Calculated properties

| crystal | symmetry | system | functional | result |
|---|---|---|---|---|
| Li2Tl | Cmcm | Ag substituting for Tl, 1 in 12 | r²SCAN | near-Fermi-level density of states (DOS, window half-width ≈ 0.4 eV) 0.280 states/eV per atom |
| D022 vanadium trialuminide | - | - | r²SCAN | near-Fermi-level density of states (DOS, window half-width ≈ 0.4 eV) 0.246 states/eV per atom |
| Y2AuZn7 | P-4m2 | neutral Zn-on-Y antisite, 30-atom cell | r²SCAN | near-Fermi-level density of states (DOS, window half-width ≈ 0.4 eV) 0.460 states/eV per atom |
| rhombohedral GaRh₄Sc₃ | R3̄m | V_Sc× (8-fold site), 32-atom supercell | HSE03 | near-Fermi-level density of states (DOS, window half-width ≈ 0.4 eV) 0.261 states/eV per atom |
| trigonal In₃Pd₂ | P3̄m1 | - | HSE06 | near-Fermi-level density of states (DOS, window half-width ≈ 0.4 eV) 0.238 states/eV per atom |
| triclinic Zn₃PtCa₃ | P1̄ | - | PBEsol | near-Fermi-level density of states (DOS, window half-width ≈ 0.4 eV) 0.600 states/eV per atom |
| CaZrP2 | R-3m | - | r2SCAN+D3(BJ)-ATM | near-Fermi-level density of states (DOS, window half-width ≈ 0.4 eV) 0.132 states/eV per atom |
| orthorhombic MoNbS₂Se₂ | Imm2 | I_S (next to 3 Nb), I doping level: 12.5% | r2SCAN+rVV10 | near-Fermi-level density of states (DOS, window half-width ≈ 0.4 eV) 0.275 states/eV per atom |
| tetragonal In₅Ti₂ | P4/mbm | Ag_Ti, 1-in-8 replacement | HSE06 | near-Fermi-level density of states (DOS, window half-width ≈ 0.4 eV) 0.476 states/eV per atom |
| rhombohedral VTa₆C₇ | R3̄m | Nb_Ta (site 3 of 3), Nb doping level: 16.7% | PBEsol | near-Fermi-level density of states (DOS, window half-width ≈ 0.4 eV) 0.358 states/eV per atom |
| monoclinic Ti₇CN₆ | C2/m | V_Ti× (site 4 of 4), 42-atom supercell | MS0 | near-Fermi-level density of states (DOS, window half-width ≈ 0.4 eV) 0.318 states/eV per atom |
| tetragonal SnAg₃ | I4/mmm | Zn_Ag (site 1 of 2), 1-in-24 replacement | PBEsol | near-Fermi-level density of states (DOS, window half-width ≈ 0.4 eV) 0.305 states/eV per atom |
| hexagonal AgAu₃Pd₃ | P6₃/m | - | r2SCAN+SOC | near-Fermi-level density of states (DOS, window half-width ≈ 0.4 eV) 0.594 states/eV per atom |
| CrB-type niobium monoboride | - | Al_B, 1-in-14 replacement | r2SCAN+SOC | near-Fermi-level density of states (DOS, window half-width ≈ 0.4 eV) 0.237 states/eV per atom |
| tetragonal Ni₃Hf₄P₈ | P4̄m2 | Zr_Hf (10-fold site), Zr doping level: 12.5% | PBEsol | near-Fermi-level density of states (DOS, window half-width ≈ 0.4 eV) 0.412 states/eV per atom |
| hexagonal Ga₂In₃Ba₃ | P6₃/mmc | - | HSE06 | near-Fermi-level density of states (DOS, window half-width ≈ 0.4 eV) 0.416 states/eV per atom |
| TiAl3-type InPd₃ | I4/mmm | - | HSE12s | near-Fermi-level density of states (DOS, window half-width ≈ 0.4 eV) 0.276 states/eV per atom |
| rhombohedral Ag₃RhCa₄ | R3̄m | Caᵢ×, 32-atom supercell | r²SCAN | near-Fermi-level density of states (DOS, window half-width ≈ 0.4 eV) 0.501 states/eV per atom |
| hexagonal Zn₂Sr | P6₃/mmc | - | GAM | near-Fermi-level density of states (DOS, window half-width ≈ 0.4 eV) 0.548 states/eV per atom |
| Zr2InC | R-3m | Ag substituting for In, 1 in 7 | HISS | near-Fermi-level density of states (DOS, window half-width ≈ 0.4 eV) 0.298 states/eV per atom |
| Hf4Pt3Au | Pm | Ni substituting for Au, 1 in 4 | PBEsol | near-Fermi-level density of states (DOS, window half-width ≈ 0.4 eV) 0.669 states/eV per atom |
| monoclinic ZnZr₄O₂ | P2₁/m | Znᵢ×, 28-atom supercell | HSE06 | near-Fermi-level density of states (DOS, window half-width ≈ 0.4 eV) 0.388 states/eV per atom |
| triclinic PdGeSe₄ | P1̄ | As_Ge, 1-in-6 replacement | rev-vdW-DF2 | near-Fermi-level density of states (DOS, window half-width ≈ 0.4 eV) 0.401 states/eV per atom |
| FeCo2Pt3Ni2 | P4mm | Au substituting for Co (next to 4 Co and 8 Pt), 25% Au | r²SCAN | near-Fermi-level density of states (DOS, window half-width ≈ 0.4 eV) 0.750 states/eV per atom; degree of spin polarisation around E_F -56.80 %; total spin magnetic moment of the cell 17.66 Bohr magnetons; maximum local spin moment 3.074 Bohr magnetons |